When BaCuAs (1 0 0) in I4₁md (6.6 Å thick) is calculated with optPBE-vdW, the theoretical band gap is 0.00 eV.
When a neutral Hg antisite on the Zn site (HgZn) (site 3 of 4) in ordered Cd₀.₃₇₅Hg₀.₁₂₅Zn₀.₅S in Pm (pure-element reservoirs, 32-atom supercell) is calculated with r2SCAN, the formation energy is 1.37 eV.
We ran PBEsol on In₂Te (0 1 0) in Cmcm (12.9 Å thick) and found that its surface energy is 0.36 J/m².
When Ca₃Au₉Sn₂ (0 0 1) in C2/m (13.4 Å thick) is calculated with HSE06 (remark: doubtful: it includes the strain energy of another functional's geometry), the surface energy is 0.83 J/m².
When MnAg₇AuCu₂ in Cm is calculated with MACE-MPA-0 (machine-learned potential), the shear modulus (Hill average) is 27.56 GPa, the Young's modulus (Hill average) is 75.28 GPa, the highest zone-centre vibration of the computed cell is 168.9 cm⁻¹, the energy of mixing from MnAu8Cu2 and MnAg8Cu2 in the C2/m structure is -13.92 meV/atom, the Poisson's ratio (Hill average) is 0.366 and the longitudinal speed of sound in a polycrystal is 3.569 km/s.
We ran PBEsol+DMFT on LaRuFeP₂ (1 0 0) in I4̄m2 (5.9 Å thick) and found that its largest lasting moment of a d shell in the paramagnet is 0.594 μB, its largest instantaneous moment of a d shell is 1.805 μB and its mass enhancement of the quasiparticles is 1.388.
When a neutral H interstitial in Fr3As in P63/mmc (24-atom cell) is calculated with r2SCAN+D4 (remark: doubtful), the density of states within about 0.4 eV of the Fermi level is 0.920 states/eV per atom.
We ran PBEsol on Mg₂MnBr₆ in P3̄1m and found that its net magnetic moment is 0.56 μB per atom.
We ran LDA on Sc2S2BrI in Pmm2 (remark: doubtful) and found that its mean electron effective mass is 0.81 electron masses.
We ran r2SCAN on ordered Mg₀.₁₂₅Hg₀.₁₂₅Cd₀.₇₅S₀.₅Se₀.₅ in Pm and found that its volume is 26.9 Å³ per atom.
We ran PBEsol on ordered Mg₀.₄Zn₀.₆S₀.₆Te₀.₄ (112̄0) in R3m (8.2 Å thick) and found that its electron affinity is 3.43 eV.
When Ca₄InSb (1 0 1) in P4/mmm (17.2 Å thick) is calculated with r2SCAN+SOC (remark: doubtful: it includes the strain energy of another functional's geometry), the surface energy is 0.48 J/m².
When a two-dimensional (2D) nanosheet of ordered InGaS₁.₅Te₁.₅ is calculated with HISS+SOC (remark: doubtful), the electron affinity is 4.65 eV.
When SrNi₂V₂O₈ in R3̄ is calculated with PBEsol, the largest spin moment on one atom is 1.362 μB.
When Fe₃Co₈Pd₂ in C2/m is calculated with r2SCAN, the net magnetic moment is 1.81 μB per atom.
We ran MVS on Au₃Sb₂ (0 1 0) in Pbam (8.4 Å thick) and found that its theoretical band gap is 0.00 eV.
When MnIr₄ (1 1 0) in I4/m (8.5 Å thick) is calculated with PBEsol+SOC (remark: not the ground state), the density of states within about 0.2 eV of the Fermi level is 1.197 states/eV per atom, the largest spin moment on one atom is 2.963 μB and the largest orbital moment on one atom, in size is 0.094 μB.
We ran r2SCAN on a thin film exposing the (100) face of IrNi₄ (parent-cubic {310} orientation, thickness of about 8 Å, with replacement of the outermost nickel by platinum) and found that its net magnetic moment is 0.79 μB per atom.
We ran r2SCAN on Ca₃PdGa₃Ge₂ in P31m and found that its density of states within about 0.4 eV of the Fermi level is 0.332 states/eV per atom.
We ran PBEsol on ordered LaPd₂In₀.₅Al₀.₅ in P3̄m1 and found that its volume is 20.7 Å³ per atom.
We ran r2SCAN+SOC on La₂Au₃GaAl₄ in P4̄m2 and found that its density of states within about 0.4 eV of the Fermi level is 0.416 states/eV per atom.
We ran r2SCAN on CaLa₄N₄ (0 0 1) in I4/m (7.9 Å thick) and found that its work function is 2.16 eV.
When neutral interstitial He (Heᵢ) in Y₈CP₃Se₃ in R3̄m (supercell size: 30 atoms) is calculated with HSE06, the density of states within about 0.4 eV of the Fermi level is 0.377 states/eV per atom.
We ran PBEsol on AlB2-type BaGa₂ (112̄0) (4.4 Å thick) and found that its surface energy is 0.77 J/m².
We ran r2SCAN+rVV10 on Zr₃PtNi₂Zn₃ (101̄0) in P6̄2m (12.0 Å thick) and found that its density of states within about 0.2 eV of the Fermi level is 0.713 states/eV per atom.
When the (110) surface of BaAu2 in I41/amd (9.4 Å film) is calculated with N12 (remark: doubtful: it includes the strain energy of another functional's geometry), the surface energy is 0.41 J/m².
We ran PBEsol on a Si dopant on an O site (SiO) in scheelite zirconium orthogermanate (doped with 6.25% silicon) and found that its theoretical widest gap near the Fermi level is 1.424 eV and its theoretical gap between filled and empty levels is 1.424 eV.
We ran rMS-RPBEl on Pd₅AuAs in P4/mmm and found that its density of states within about 0.4 eV of the Fermi level is 0.563 states/eV per atom.
We ran GAM on Cs₂NbSeCl₅ (1 0 0) in I4mm (10.9 Å thick) and found that its surface energy is 0.10 J/m².
When Be2Zn4TeSe5 in Cm is calculated with HSE06, the bulk modulus is 63 GPa.
When ordered In₀.₂₅Al₀.₇₅Sb (0 1 0) in Cm (11.1 Å thick) is calculated with HSE06, the electron affinity is 4.05 eV.
When KBa₂BiO₅ (0 1 0) in Immm (12.9 Å thick) is calculated with HISS+SOC, the theoretical smallest direct gap is 3.164 eV.